PBEsol gives inverse Heusler Fe2NiSi (at 20 GPa) a DOS near EF (about ±0.2 eV) of 1.034 states/eV per atom, an average vF of 2.656 10⁵ m/s, a spin polarisation near the Fermi level of -49.46 % and a maximum spin magnetic moment on a single atom of 2.307 Bohr magnetons.
PBEsol gives MgAl2CGe (space group P3m1, trigonal) (at 1.5 GPa) a DOS near EF (about ±0.2 eV) of 0.203 states/eV per atom.
RPBE gives Ge2SbGaTe5 (space group P3m1, trigonal) (+2.4% biaxial strain in the (0001) plane) (remark: doubtful) a DOS near EF (about ±0.2 eV) of 0.184 states/eV per atom.
PBEsol gives Ti4CN3 (space group C2/m) (-2% biaxial strain in the (010) plane) a DOS near EF (about ±0.2 eV) of 0.361 states/eV per atom.
PBE predicts that Mo3RuPt2Si3 (space group P3m1, trigonal) (on the lattice of Mo3RuNi2Si3) has a DOS near EF (about ±0.2 eV) of 0.309 states/eV per atom.
rSCAN gives La3Ni2B2N3 (space group I4/mmm, tetragonal) (+2.4% biaxial strain in the (001) plane) a DOS near EF (about ±0.2 eV) of 0.318 states/eV per atom.
PBEsol predicts that CaZn4Cu (space group Cmmm, orthorhombic) (+1.5% biaxial strain in the (001) plane, other dimensions held) has a DOS near EF (about ±0.2 eV) of 0.437 states/eV per atom and an avg. in-plane stress (+ = tension) of 2.426 GPa.
AM05 predicts that CoPd3Ni2Si3 (space group I-4m2, tetragonal) (at 6 GPa) has a DOS near EF (about ±0.2 eV) of 0.642 states/eV per atom.
PBE gives Ti2PdZn (space group P4/mmm, tetragonal) (-1% biaxial strain in the (001) plane) a DOS near EF (about ±0.2 eV) of 1.038 states/eV per atom and an average vF of 2.622 10⁵ m/s.
LDA predicts that Pt4Zn3Ge3 (space group P2/m, monoclinic) has a DOS near EF (about ±0.2 eV) of 0.278 states/eV per atom.
PBE gives HfTaNb2N4 (space group Pmm2) (-0.5% biaxial strain in the (001) plane) a DOS near EF (about ±0.2 eV) of 0.332 states/eV per atom.
PBE predicts that Pt2Pd4GeSi2 (space group Amm2) (-1.6% uniaxial strain along [001]) has a DOS near EF (about ±0.2 eV) of 0.228 states/eV per atom, a ΔE vs. the undeformed cell of 1.014 meV per atom and an applied uniaxial stress (σ > 0 for tension) of -1.214 GPa.